First-principles data

r²SCAN gives Hf4Zr6AlVN12 in C2 a net magnetization of 0.09 μ_B/atom.

GGA-PBE gives D03-ordered Fe₃Co(110) (6.0 Å film) a net magnetization of 2.44 μ_B/atom.

GGA-PBE predicts that Fe3CuCo4Mn4Ni4 in I4mm has a net magnetization of 1.95 μ_B/atom.

GGA-PBE gives a nanosheet of VSnSSe₃ in Cm (2 layers) a net magnetization of 0.14 μ_B/atom.

GGA-PBE predicts that CoAu in P4/mmm has a net magnetization of 0.86 μ_B/atom.

SCAN predicts that SrBaIrO₄ in I4mm (remark: doubtful) has a net magnetization of 0.11 μ_B/atom.

optB88-vdW gives Mn₂Fe₃(010) in Fmmm (3.9 Å film) (remark: doubtful) a net magnetization of 1.26 μ_B/atom.

GGA-PBEsol predicts that Hf₂CrN₃ in Fmmm has a net magnetization of 0.43 μ_B/atom.

GGA-PBE predicts that CoPtPdNi in P4mm has a net magnetization of 0.82 μ_B/atom.

LDA gives HfVS4 in Pc a net magnetization of 0.17 μ_B/atom.

LDA gives tetragonal rutile vanadium(IV) oxide(100) (6.8 Å film) a net magnetization of 0.23 μ_B/atom.

PBE+U gives YCrO3 in Pnma (remark: not the ground state) a net magnetization of 0.60 μ_B/atom.

GGA-PBEsol gives IrPtAg2 in Pmm2 a net magnetization of 0.05 μ_B/atom.

WC gives the (001) surface of alpha-Sr2CrO4 in I4/mmm (19.1 Å film) a net magnetization of 0.28 μ_B/atom.

GGA-PBEsol predicts that bcc elemental iron(001) in Im-3m (5.7 Å film) has a net magnetization of 2.74 μ_B/atom.

vdW-DF-cx predicts that SrCo₂As₂(101) in I4/mmm (3.8 Å film) has a net magnetization of 0.37 μ_B/atom.

LDA predicts that VSnS₃Se in P2₁/m has a net magnetization of 0.07 μ_B/atom.

GGA-PBE gives the (100) surface of NbCr3C4 in C2/m (14.4 Å film) a net magnetization of 0.46 μ_B/atom.

LDA predicts that D03 triiron aluminide(110) (8.1 Å film) has a net magnetization of 1.56 μ_B/atom.

RPBE predicts that NiFe(001) in Cccm (8.7 Å film) has a net magnetization of 1.76 μ_B/atom.

LAK predicts that FeMo2Ni2 in C2/m (remark: not the ground state) has a net magnetization of 0.55 μ_B/atom.

GGA-PBEsol gives TiClF in P6₃/mmc a net magnetization of 0.29 μ_B/atom.

GGA-PBE predicts that FeNiB₂ in I-4m2 has a net magnetization of 0.27 μ_B/atom.

LDA gives PbO-type ferrous telluride a net magnetization of 0.97 μ_B/atom.